Simulation summary

crystal	space group	case	theory	average distance from Fe to its 13 nearest neighbors [angstrom]
orthorhombic Ni2RuFeV2Hf2	Pmm2, #25	superlattice period 2 + 2	r²SCAN	2.713